Computed values

Q: What does HSE06 ΔSCF on r2SCAN+rVV10 geometries give for an Al atom (in AlCl; bonded to Cl, and to 3 N of the surface) of reacted AlCl3 (split into AlCl (on N) and 2 × Cl (on Si)) on clean β-Si3N4(10-10) surface (adsorbed at a surface density of 0.76 × 10¹⁴ per cm²) (remark: not checked against measurements; other products may be lower)?
A: The Al 2p3/2 core-level shift with respect to Al bound to 3 Cl atoms in gaseous AlCl3 is -2.41 eV.

Task: estimate the PBEsol ΔSCF on r2SCAN+rVV10 geometries result for an Al atom (bonded to 3 Cl, and to 2 O of the surface) of intact adsorbed AlCl3 on hydroxylated wurtzite ZnO(0001), with 5.6 bridging OH per nm² (coverage 0.92 per nm²) (remark: not checked against measurements; the slab has an unscreened polarization field; partly dissociated, with a bond stretched by over 18%; at best metastable, as a reacted form is lower; a bond of the surface opens).
Answer: Al 2p3/2 core-level shift with respect to Al bound to 3 Cl atoms in gaseous AlCl3 -4.76 eV

Task: estimate the PBEsol ΔSCF on r2SCAN+rVV10 geometries result for an Al atom (bonded to 3 C, and to O of the surface) of intact adsorbed AlEt3 on bare anatase TiO2(101) (coverage 0.86 per nm²) (remark: not checked against measurements; at best metastable, as a reacted form is lower).
Answer: Al 2p3/2 BE shift vs. Al bonded to 3 C in AlEt3(g) -1.40 eV

Q: What does r2SCAN ΔSCF on r2SCAN+rVV10 geometries give for a surface Al atom (bonded to 6 Ni and 3 Al, and to Cl of the adsorbate; 0.1 Å above the adsorbate-free surface's top heavy atom) beside intact adsorbed WOCl4 on clean NiAl(110) (adsorbed at a surface density of 1.08 × 10¹⁴ per cm²) (remark: its lab check passed, but had no case like this; partly dissociated, with a bond stretched by over 18%)?
A: The Al 2p3/2 chemical shift referenced to the substrate's own Al 2p3/2 line is 0.47 eV, the initial-state component of the Al 2p3/2 binding energy shift with respect to the substrate line is 0.54 eV and the final-state contribution to the Al 2p3/2 core-level shift relative to the substrate peak is -0.07 eV.

Task: estimate the PBEsol ΔSCF on r2SCAN+rVV10 geometries result for a surface Al atom (bonded to 5 O, and to N of the adsorbate; 0.2 Å below the adsorbate-free surface's top heavy atom) beside intact adsorbed aniline on bare α-Al2O3(1-102) (coverage 0.82 per nm²).
Answer: Al 2p3/2 chemical shift referenced to the substrate's own Al 2p3/2 line -0.02 eV

Q: What does PBEsol ΔSCF on r2SCAN+rVV10 geometries give for a surface Al atom (bonded to H and 3 N; 0.1 Å above the adsorbate-free surface's top heavy atom) beside reacted SiH3(NiPr2) (split into C6H16NSi (on Al and N) and H (on Al)) on bare AlN(10-10) (coverage 1.08 per nm²) (remark: its lab check passed, but had no case like this; other products may be lower)?
A: The Al 2p3/2 chemical shift referenced to the substrate's own Al 2p3/2 line is 0.52 eV.

Q: What does PBEsol ΔSCF on r2SCAN+rVV10 geometries give for an Al atom (in AlCl2; bonded to 2 Cl, and to 2 O of the surface) of reacted AlCl3 (split into AlCl2 (on Ga and O) and Cl (on Ga)) on clean β-Ga2O3(010) surface (adsorbed at a surface density of 0.73 × 10¹⁴ per cm²) (remark: not checked against measurements; the surface is metastable, as it has a lower form; other products may be lower)?
A: The Al 2p3/2 core-level shift with respect to Al bound to 3 Cl atoms in gaseous AlCl3 is -1.82 eV.

Q: What does PBEsol ΔSCF on r2SCAN+rVV10 geometries give for an Al atom (bonded to 3 C, and to O of the surface) of intact adsorbed AlMe3 on amorphous Si2N2O terminated with 1.7 NH2, 3.4 OH and 3.4 NH per nm² (adsorbed at a surface density of 0.85 × 10¹⁴ per cm²) (remark: not checked against measurements; one small patch, and a learned potential made the glass; the surface is metastable, as it has a lower form)?
A: The XPS chemical shift of Al 2p3/2 with respect to Al bound to 3 C in gaseous trimethylaluminium is -2.22 eV.

Q: What does HSE06 ΔSCF on r2SCAN+rVV10 geometries give for an Al atom (bonded to 3 Cl, and to 2 O of the surface) of intact adsorbed AlCl3 on bare, unpassivated (001) surface of the monoclinic polymorph of HfO2 (adsorbed at a surface density of 0.95 × 10¹⁴ per cm²) (remark: not checked against measurements; the surface is metastable, as it has a lower form; at best metastable, as a reacted form is lower)?
A: The Al 2p3/2 core-level shift with respect to Al bound to 3 Cl atoms in gaseous AlCl3 is -2.86 eV.

Q: What does HSE06 ΔSCF on r2SCAN+rVV10 geometries give for an Al atom (in C2H5Al; bonded to C, and to 2 N and Ga of the surface) of reacted AlEt3 (split into C2H5Al (on Ga and N) and 2 × C2H5 (on Ga)) on clean GaN(10-10) (adsorbed at a surface density of 1.01 × 10¹⁴ per cm²) (remark: not checked against measurements; other products may be lower)?
A: The Al 2p3/2 BE shift vs. Al bonded to 3 C in AlEt3(g) is 0.20 eV.

Task: estimate the CCSD(T) with a fixed core hole on r2SCAN+rVV10 geometries result for an Al atom (bonded to C) of gaseous methylaluminium (AlMe) (single molecule in vacuum) (remark: its lab check passed, but lacked some of these elements).
Answer: Al 2p3/2 core-level shift with respect to Al bound to 3 Cl atoms in gaseous AlCl3 -2.03 eV

Task: estimate the r2SCAN ΔSCF on r2SCAN+rVV10 geometries result for an Al atom (in AlCl2; bonded to 2 Cl, and to 2 O of the surface) of the adsorbed product of the step O-H* + AlCl3 → O-AlCl2* + HCl on hydroxylated hexagonal La2O3(0001), with 10.0 OH per nm² (coverage 0.83 per nm²) (remark: not checked against measurements; one of several forms of this termination; the surface is metastable, as it has a lower form; the product may have lower forms; a little less sure, as it converged slowly).
Answer: Al 2p3/2 core-level shift with respect to Al bound to 3 Cl atoms in gaseous AlCl3 -4.78 eV and electronic relaxation part of the aluminum 2p3/2 XPS shift, referenced to Al attached to 3 Cl in AlCl3 vapour -1.14 eV

Q: What does r2SCAN ΔSCF on r2SCAN+rVV10 geometries give for an Al atom (bonded to 3 C, and to N of the surface) of intact adsorbed AlMe3 on Si(100)-(2×1) with every dimer capped by one NH2 and one H, the NH2 groups aligned on one side of the row (adsorbed at a surface density of 0.85 × 10¹⁴ per cm²) (remark: not checked against measurements)?
A: The XPS chemical shift of Al 2p3/2 with respect to Al bound to 3 C in gaseous trimethylaluminium is -3.11 eV, the initial-state Al 2p3/2 chemical shift relative to Al bonded to 3 C in gaseous trimethylaluminum (AlMe3) is -1.50 eV and the final-state (screening) contribution to the Al 2p3/2 core-level shift relative to Al bonded to 3 C in gaseous AlMe3 is -1.61 eV.

Q: What does r2SCAN ΔSCF on r2SCAN+rVV10 geometries give for an Al atom (in CH3AlCl; bonded to C and Cl, and to 2 Cl of the surface) of reacted AlMe2Cl (split into CH3AlCl2 (with Cl from the slab, on Cl) and CH3 (on Si)) on Si0.5Ge0.5(100)-(2×1) slab whose dimer atoms each carry one Cl (adsorbed at a surface density of 0.82 × 10¹⁴ per cm²) (remark: not checked against measurements; one random arrangement of the alloy; other products may be lower)?
A: The Al 2p3/2 core-level shift with respect to Al bound to 2 C and Cl in gaseous dimethylaluminum chloride is -0.71 eV, the initial-state term of the Al 2p3/2 core-level shift versus Al with 2 C and Cl neighbours in AlMe2Cl vapour is 0.98 eV and the screening contribution to the Al 2p3/2 CLS relative to gas-phase DMACl (Al bonded to 2 C and Cl) is -1.69 eV.

Q: What does r2SCAN ΔSCF on r2SCAN+rVV10 geometries give for an Al atom (in AlCl2; bonded to 2 Cl, and to 3 Ta of the surface) of the adsorbed product of the step AlCl3 → AlCl2* + Cl* on bare Ta(110) slab (adsorbed at a surface density of 0.81 × 10¹⁴ per cm²) (remark: not checked against measurements; the product may have lower forms)?
A: The XPS chemical shift of Al 2p3/2 vs. Al bonded to 3 Cl in AlCl3(g) (adsorbate-free surface work function added) is -4.39 eV, the Al 2p3/2 binding-energy shift excluding final-state relaxation, with the pre-adsorption surface work function added (reference: Al bonded to 3 Cl in gas-phase AlCl3) is -1.00 eV and the final-state (FS) term of the Al 2p3/2 CLS (ref. Al bound to 3 Cl in AlCl3 gas, adsorbate-free surface WF added) is -3.39 eV.

Q: What does r2SCAN ΔSCF on r2SCAN+rVV10 geometries give for an Al atom (bonded to 3 Cl, and to O of the surface) of intact adsorbed AlCl3 on bare α-quartz SiO2(0001) surface closed by Si–O–Si bridges (adsorbed at a surface density of 0.70 × 10¹⁴ per cm²) (remark: not checked against measurements)?
A: The Al 2p3/2 core-level shift with respect to Al bound to 3 Cl atoms in gaseous AlCl3 is -1.81 eV, the Al 2p3/2 XPS shift due to initial-state effects, relative to Al with 3 bonded Cl neighbors in AlCl3 vapor is -1.01 eV and the electronic relaxation part of the aluminum 2p3/2 XPS shift, referenced to Al attached to 3 Cl in AlCl3 vapour is -0.80 eV.